BaSrHfTiO₆ [Pmmm], +2% (100) biaxial strain by r2SCAN => me* 0.75 m_e
Sc4GaN5 [R3m] by LDA (remark: doubtful) => me* 2.22 m_e